We ran GGA-PBEsol on Sn2GeTe3 (P-3m1) ((11-20) plane strained biaxially by +2%) and found that its cell volume per atom is 30.0 Å³ per atom.

When Pb2ZrTiO6 (Pmm2) (-3% uniaxial strain along [010]) is calculated with GGA-PBEsol, the cell volume per atom is 13.6 Å³ per atom.

We ran GGA-PBEsol on the cadmium mercury beryllium sulfide CdHgBe2S4 (P3m1) and found that its cell volume per atom is 19.2 Å³ per atom.

We ran PBE+D3(BJ) on Al4TeSe2S (P3m1) and found that its cell volume per atom is 25.2 Å³ per atom.